DFT results

HfTiV2Si4 [Pm, #6] / PW91 / calculated E_gap: 0.0 eV
SrPd [Cmcm, #63] / PBE (remark: doubtful) / average Fermi velocity: 3.204 10⁵ m/s
W2Re2Se7Te [Pm, #6] / PBE+D3(BJ) / density of states within about 0.4 eV of the Fermi energy: 0.172 states/eV per atom
Al2PAs [R3m], -1.5% uniaxial strain along [11-20] / GFN1-xTB (tight binding) (remark: without LO-TO splitting) / maximum zone-center phonon frequency (no LO-TO splitting): 395 cm⁻¹
Nb5MoN6 [Amm2] / PBE / formation energy: -1.0 eV/atom
cubic potassium tin iodide, at 8 GPa / r2SCAN / V/N: 37 Å^3/atom
Mg2CuGeO4 [Cm, #8], +0.75% uniaxial strain along [001] / rev-vdW-DF2 / lattice parameter a: 4.259 Å / b: 4.181 Å / c-axis lattice parameter: 9.617 Å / density: 4.941 g/cm^3 / average nearest-neighbor distance ⟨dNN⟩: 2.026 Å / shortest bond length from Mg to its first coordination sphere: 2.018 Å
V3PdCu3In [P4mm] / revPBE / V/N: 15 Å^3/atom
Sr2ZrMnO6 [P4/mmm, #123] / AM05 (remark: not the ground state) / formation energy: -2.8 eV/atom
HfN (hafnium nitride) [P-6m2, #187] / r2SCAN / D(EF): 0.868 states/eV per atom / relative energy vs. the P63/mmc polymorph: 389.0 meV per atom
TaMo3S5Se3 [P3m1], +1% biaxial strain in the (0001) plane / PET-OMat-S+D3(BJ) (machine-learned potential) / V/N: 19 Å^3/atom
Ir2RhNiAl4 [P4mm] / SevenNet-0 (machine-learned potential) (remark: without LO-TO splitting) / maximum zone-center phonon frequency (no LO-TO splitting): 403 cm⁻¹